| Compound | Space group | Case | Functional | Remark | Result | experiment |
|---|---|---|---|---|---|---|
| FeNiB<sub>2</sub> | P2<sub>1</sub>/m | - | DFT-PBEsol | - | volume 7.7 Å³ per atom | - |
| (11-20)-oriented γ-molybdenum monocarbide surface | - | 8.7 Å film | DFT-PBE | - | WF 4.23 eV | MoC (phase not stated): work function 3.8 eV |
| Co4GeSi3 | R3 | neutral Ge vacancy, 32-atom cell, from the pure elements | DFT-PBEsol | doubtful: it includes the strain energy of another functional's geometry | formation energy E<sub>f</sub> 2.00 eV | - |
| (010)-oriented BiSbTe<sub>4</sub> surface | C2/m | 6.9 Å film | DFT-PBEsol | - | WF 4.68 eV | - |
| Ga<sub>6</sub>N<sub>3</sub>P<sub>2</sub>As | P1 | - | DFT-PBEsol | - | a 3.512 Å; unit-cell parameter b 5.749 Å; lattice constant c 9.484 Å | - |
| (11-20)-oriented HgSnNP surface | P3m1 | 3.9 Å film | DFT-PBEsol | - | electron affinity 3.62 eV | - |
| ZrCl3 | P63/mcm | V substituting for Zr, 1 in 6 | vdW-DF | - | density of states N(E) averaged over approximately E<sub>F</sub> ± 0.4 eV 0.164 states/eV per atom; spin polarization near the Fermi level 19.48 %; total magnetization of the cell 2.589 Bohr magnetons; maximum local spin moment 2.288 Bohr magnetons | - |
| elemental rhodium (Rh) | - | thin film exposing the (311) face, about 11 Å thick | DFT-r2SCAN | - | density of states N(E) averaged over approximately E<sub>F</sub> ± 0.2 eV 1.429 states/eV per atom | - |